Computed values

Q: What does r2SCAN+D3(BJ) give for CdTeMoO6 (P-42_1m, tetragonal)?
A: The lattice constant a is 5.265 Å, the lattice constant c is 9.014 Å, the density is 5.742 g/cm³, the mean distance to the nearest neighbour is 1.861 Å and the mean spacing of the layers is 9.014 Å.
Experimentally, it has a = 5.286 Å (tetragonal) and a density of 5.682 g/cm³ (tetragonal, X-ray density).

Task: estimate the GGA-PBE result for a (11-20) slab of ordered Cd0.5Zn0.5O (P3m1, trigonal) (d_slab = 3.4 Å).
Answer: electron affinity 4.37 eV

Q: What does HSE06@PBE give for a germanium-on-indium substitution in CsRbLiInCl6 (F-43m, cubic) (on 1 of 4 sublattice sites)?
A: The calculated gap between filled and empty levels is 0.803 eV and the largest spin moment on one atom is 0.200 μB.

Q: What does PET-MAD-S 1.6 (machine-learned potential) give for Ti3GeO8 (P2, monoclinic)?
A: The volume is 9.9 Å³/atom.